Crystal & Case & Functional & Remark & Segregation energy relative to a substitutional site in bulk WSi2 (negative = favorable segregation) [eV] \\
\hline
Mg substituting for Si at the (112)[1-10] symmetric tilt grain boundary in C11b WSi2 & substituting for Si on the boundary plane, one solute atom per 0.82 nm² & DFT (r2SCAN) & not checked against measurements; the solute relaxes over 1 Å off that site & -0.54 \\
Cu atom replacing Si at the coincident-lattice interface between tetragonal WSi2(110) and the Si-terminated (111) face of 3C-SiC & substitutional at the Si site under greatest compression, 0.71 nm² per solute, 4:9 supercell matching, rotation 0.2°, in-plane strain in SiC of -1.7% and -2.5% & DFT (r2SCAN) & not checked against measurements; an idealized interface, with no sites tried inside the SiC & 1.17 \\